Computed values

## Cr5Ge3 (I4/mcm), (110) surface, ending in Cr2Ge over 2 Cr
DFT (r2SCAN) results
work function Φ: 4.46 eV

## (0001)-oriented NdAgPb surface (P6₃mc, No. 186), terminated by a half layer of Nd, with Pb beneath
DFT (r2SCAN) results
work function Φ: 2.66 eV

## Nb2GaC (R3m), (0001) surface, ending in Ga over Nb and C
DFT (r2SCAN) results
work function Φ: 4.31 eV

## (110)-oriented inverse perovskite Yb₃SnO surface, terminated by a half layer of YbSnO, with 2 Yb beneath
DFT (r2SCAN) results
work function Φ: 3.47 eV

## (110)-oriented Ni₅Pt surface (C2/m, No. 12), Ni-terminated, with Ni, Ni and Pt beneath
DFT (r2SCAN) results
work function Φ: 4.39 eV

## YCr2Si2 (I4/mmm), (103) surface, ending in Cr over Si
DFT (r2SCAN) results
work function Φ: 3.94 eV

## (001)-oriented W₃B surface (Cmcm, No. 63), WB-terminated, with W beneath
DFT (r2SCAN) results
work function Φ: 4.31 eV

## (101̄)-oriented CaMn₂Bi₂ surface (P2₁/m, No. 11), Bi-terminated, with Mn beneath
DFT (r2SCAN) results
work function Φ: 3.53 eV